Computed values

With r2SCAN+rVV10, we obtain for a C atom (in C3H8O3V; bonded to 3 H and C; one of 2 alike) of the adsorbed product of the step O-VO(OiPr)2* + H2O → O-VO(OH)(OiPr)* + iPrOH (earlier: VO(OiPr)3 binds at O-H and loses OiPr as iPrOH) on (101) face of alpha-cristobalite SiO2 carrying 4.9 hydroxyls per square nanometre as single silanols (areal coverage of 0.61 per square nanometer) (remark: the product may have lower forms) a C-H bond distance of 1.09 angstrom, a bonded C–C distance of 1.52 angstrom and a vertical position with respect to the top non-H surface atom prior to adsorption of 1.4 angstrom.